Calculated properties

Within DFT-PBEsol, MnPt5Zn4 [P4/mmm] (remark: without LO-TO splitting) is found to have a highest Γ-point phonon frequency of 252 1/cm.
Within PET-OMat-S (machine-learned potential), Au3Cu3Ga2 [Pmmm] (remark: without LO-TO splitting) is found to have a highest Γ-point phonon frequency of 168 1/cm.
AgNiCuAl [Pmmm] was studied in EAM (force field) (remark: doubtful: it relaxed to a cell whose proportions differ from the given one's by over 8%; without LO-TO splitting), where its highest Γ-point phonon frequency equals 280 1/cm.
MnNi3S4 [P-43m] was studied in PET-OMat-S (machine-learned potential) (remark: without LO-TO splitting), where its highest Γ-point phonon frequency equals 427 1/cm.
1T-PtSe2 [P-3m1] (+2.25% biaxial strain in the (0001) plane, other dimensions held) was studied in r2SCAN+D3(BJ) (remark: without LO-TO splitting), where its highest Γ-point phonon frequency equals 223 1/cm.
A sheet of Bi2O2ClBr (+1% biaxial strain in its plane) was studied in DFT-r2SCAN (remark: without LO-TO splitting), where its highest Γ-point phonon frequency equals 525 1/cm.
Within PET-OMat-S (machine-learned potential), Cs2PdIClBr2 [Pm] (remark: without LO-TO splitting) is found to have a highest Γ-point phonon frequency of 280 1/cm.
Li2Cd2PSb [R3m] was studied in DFT-PBEsol (remark: without LO-TO splitting), where its highest Γ-point phonon frequency equals 311 1/cm.
Within DFT-PBEsol, InNiGaF6 [P312] (remark: without LO-TO splitting) is found to have a highest Γ-point phonon frequency of 485 1/cm.
Within PET-OMat-S (machine-learned potential), Sr2MnMoO6 [I4/m] (remark: without LO-TO splitting) is found to have a highest Γ-point phonon frequency of 717 1/cm.
Within MACE-MPA-0 (machine-learned potential), Mg3CuO4 [Cmmm] (remark: without LO-TO splitting) is found to have a highest Γ-point phonon frequency of 513 1/cm.
NbCu2 [Immm] was studied in DFT-HSE06 (remark: without LO-TO splitting), where its highest Γ-point phonon frequency equals 223 1/cm.